Ir-on-Ir(111) thermal ALD recipe with the dosing order (MeCp)Ir(1,5-COD) → CH3CH(CH3)OH, doses: 10 Pa for 2 s then 100 Pa for 10 s, with 5 s purges, cod: 1,5-cyclooctadiene by a mean-field microkinetic model on rev-vdW-DF2 (worse than guessing on published processes) (remark: this model missed its lab check; the model has no sink for the precursor's carbon, so any that stays limits growth; no growth of Ir, with solid C favoured; that may be false, as this functional puts deposition too far uphill) -> net Ir growth per cycle (100 °C) 0.00 atoms/nm², net Ir growth per cycle (200 °C) 0.00 atoms/nm², net Ir growth per cycle (300 °C) 0.00 atoms/nm², net Ir growth per cycle (400 °C) 0.00 atoms/nm²